DFT results

When C3H2O4²⁻ in aqueous solution (singlet; ligand, in any protonation state: malonate) is calculated with B3LYP-D4/C-PCM with 12 explicit outer waters, the mean number of hydrogen bonds accepted from the solute by outer-shell water molecules is 0.0 and the average number of hydrogen bonds accepted from outer-sphere water molecules is 9.

We ran rev-vdW-DF2 on the band of the umbrella of CH3 bonded to O (mixed with the C-C stretch of CH bonded to two C; one mode per cell) at the reacting site after the step O-H* + Hf(MeCp)2Me(OMe) → O-Hf(MeCp)2(OMe)* + CH4 on hydroxylated α-Al2O3(0001) with a bridging OH density of 15.3 nm⁻² (A_cell = 1.4 nm²) (remark: not checked against measurements; the product may have lower forms) and found that its infrared intensity per cell for polarization perpendicular to the surface is 0.0 km/mol.

When the reaction FC6H4NH2 → C6H5FN* + H* (by C-H scission) on bare Cu(111) slab (slab cell with a surface area of 0.88 nm²) is calculated with r2SCAN+rVV10, the qB(reacting C, TS) from Bader charge analysis is -0.18 e and the qB(reacting H, TS) from Bader charge analysis is -0.10 e.

When an arsenic atom occupying an oxygen lattice site (As_O) in m-hafnium(IV) oxide (lowest-energy configuration for each charge state) is calculated with DD-r2SCAN (remark: not checked against measurements), the minimum principal component of the elastic dipole tensor, charge state -1, Fermi level at the valence band maximum (positive for expansion) is -0.9 eV, the middle eigenvalue of the elastic dipole tensor, charge state -1, EF at the valence band maximum (positive for lattice expansion) is 14.3 eV and the maximum principal elastic dipole, charge -1, EF − E_VBM = 0 (positive for expansion) is 30.6 eV.